Simulation summary

NiSi2O6 in #136 was studied in r²SCAN, where its magnetic moment equals 0.00 Bohr magnetons per atom.
Within r²SCAN, the (210) facet of NbMnFeAl in #216 is found to have a surface formation energy of 2.22 J/m^2.